DFT results

Within r²SCAN, the (101) surface of Ti3Nb2C4 (C2/m) is found to have a surface formation energy of 2.18 J m⁻².

the Ga$_3$AsTeSe$_2$ (20$\bar{1}$) surface (Cm) was studied in r2SCAN+rVV10, where its surface formation energy equals 0.59 J m⁻².